formula	space group	functional	unscreened plasma frequency [eV]	root-mean-square Fermi velocity [×10⁵ m/s]	bulk resistivity × electron mean free path [×10⁻¹⁶ Ω m²]	lowest free-carrier plasma energy [eV]	largest principal plasma frequency [eV]	electrical resistivity times electron mean free path (ρ·λ) for transport along the best axis [×10⁻¹⁶ Ω m²]
Fe2ZrAl	Pmma, orthorhombic	r2SCAN	2.54	2.57	21.9	1.34	3.35	12.9
Sc6Au5	Immm, orthorhombic	r2SCAN	3.27	3.35	17.0	2.73	4.07	11.8